Calculated properties

When cleavage fracture on a (111) plane decorated with Nb_Cu substitutional defects in cubic Cu (space group Fm-3m) (Γ_Nb = 4.52 nm⁻² (1 per 4 primitive 2D cells), cell charge q = 0, cleaved between atomic planes spaced by 2.06 Å) is calculated with RPBE on rescaled r²SCAN geometries (remark: not checked against measurements), the change in the rigid work of separation per Nb atom (from the pure crystal's) is 0.20 eV, the peak traction (in rigid separation, estimated at r2SCAN's peak opening) is 18.1 GPa and the relative change in the peak traction (from the pure crystal's, estimated at r2SCAN's peak opening) is 4.5 %.